Simulation summary

compound & space group & system & theory & result & measured \\
\hline
hexagonal Ru$_{4}$GeSn & No. 174 & - & PET-OMat-S (machine-learned potential) & lowest zone-center optical phonon frequency (negative if imaginary) -49.65 cm^-1 & - \\
trigonal TiTeSe & No. 156 & - & WC & average DOS within approximately ±0.2 eV of the Fermi level 0.415 states/eV per atom; mean Fermi velocity ⟨v$_{F}$⟩ 3.576 10⁵ m/s & - \\
Pt2AgCu5 & Cmmm & - & PBEsol & maximum distance from Ag to its first-shell neighbors 2.745 Å & - \\
Sr2SnS4 & Ama2 & - & PBE & calculated VBM–CBM gap 2.44 eV & - \\
orthorhombic Cs$_{4}$Si$_{3}$S$_{3}$ & No. 42 & - & r²SCAN & calculated VBM–CBM gap 0.00 eV & - \\
monoclinic InNi$_{2}$Sb & No. 4 & under 9 GPa pressure & LDA & cell volume per atom 14.7 Å³ per atom & - \\
monoclinic Nb$_{2}$NiHg$_{2}$O$_{8}$ & No. 15 & - & PBE+U & formation energy -1.95 eV per atom & - \\
trigonal GaInCu$_{2}$O$_{4}$ & No. 164 & - & LDA & electron band mass 0.46 m_e & - \\
rhombohedral AlBPSb & No. 160 & - & PBE & c$_{13}$ 34.55 GPa; c$_{33}$ 198.0 GPa; c$_{44}$ 46.35 GPa; polycrystalline Poisson's ratio ν (Hill average) 0.222; empirical-model Hv 8.775 GPa; polycrystalline P-wave velocity 6.387 km s⁻¹ & - \\
cubic TiEuO$_{3}$ & No. 221 & -1% strain applied along the [110] axis & PBE & volumetric mass density 6.823 g/cm3; mean NN distance 2.118 Å; distance from oxygen to the closest atom in its first coordination shell 1.957 Å; maximum distance from O to its first-shell neighbors 1.968 Å; mean strain normal to the load axis 0.275 % & unstrained TiEuO3 (perovskite type, Pm-3m): density = 6.952 g/cm³ (X-ray cell volume) \\
SrAl2TiO6 & P4/mmm & - & rigid-ion Morse (force field) & lowest zone-center optical phonon frequency (negative if imaginary) -244.5 cm^-1 & - \\
hexagonal Nb$_{5}$P$_{6}$ & No. 193 & (0001) biaxial strain, ε = -1.5% & PBEsol & average DOS within approximately ±0.4 eV of the Fermi level 0.456 states/eV per atom; strain energy 5.660 meV per atom; ⟨σ$_{∥}$⟩ (tension positive) -3.573 GPa & - \\